First-principles data

Crystal & Symmetry & System & Theory & Result \\
\hline
SrCoCuZn & R3m & on the lattice of SrPdCuZn & PBEsol & DOS near E$_{F}$ (about ±0.2 eV) 0.868 states/eV per atom; mean carrier speed at the Fermi energy 2.748 10⁵ m/s; spin polarisation of the electronic states near the Fermi level -36.02 %; modulus of rigidity (Hill average) 24.38 GPa; isotropic Young's modulus in the Voigt–Reuss–Hill (VRH) scheme 61.38 GPa; elastic stiffness c11 109.8 GPa \\
NbMo2CrN4 & P3m1 & on the lattice of HfMo2CrN4 & r2SCAN & DOS near E$_{F}$ (about ±0.2 eV) 0.578 states/eV per atom \\